Computed values

crystal; symmetry; case; theory; theoretical band gap [eV]
NbTa; Cmmm, #65; on the lattice of NbW; RPBE; 0.00